Computed values

crystal & functional & formation energy [eV per atom] \\
\hline
lithiotantite (LiTa$_{3}$O$_{8}$) & HSE06 & -2.9 \\